Computed values

| Crystal | Space group | Case | Method | Remark | Result |
|---|---|---|---|---|---|
| cubic ruthenium monosilicide | Pm3̄m | under uniaxial strain perpendicular to (110), in-plane lattice parameters fixed | r2SCAN | not checked against measurements; in r2SCAN an instability sets in before the peak | ideal strength under uniaxial strain (first maximum of the true stress) 36.7 GPa; engineering strain corresponding to the ideal tensile strength 21 %; ideal strength σ_max normalised to the longitudinal elastic modulus 0.088 |
| PtAl2 | Fm-3m | fluorite-type structure, in uniaxial strain normal to (100), lateral lattice held | r2SCAN | not checked against measurements; in r2SCAN an instability sets in before the peak | ideal strength under uniaxial strain (first maximum of the true stress) 32.2 GPa; engineering strain corresponding to the ideal tensile strength 48 %; ideal strength σ_max normalised to the longitudinal elastic modulus 0.169 |
| AlAs | F-43m | in uniaxial strain normal to (100), lateral lattice held | PBEsol | not checked against measurements | ideal strength under uniaxial strain (first maximum of the true stress) 22.1 GPa; engineering strain corresponding to the ideal tensile strength 36 % |
| SiC | F-43m | in uniaxial strain normal to (100), lateral lattice held | r2SCAN | not checked against measurements; in r2SCAN an instability sets in before the peak | ideal strength under uniaxial strain (first maximum of the true stress) 95.6 GPa; engineering strain corresponding to the ideal tensile strength 36 %; ideal strength σ_max normalised to the longitudinal elastic modulus 0.231 |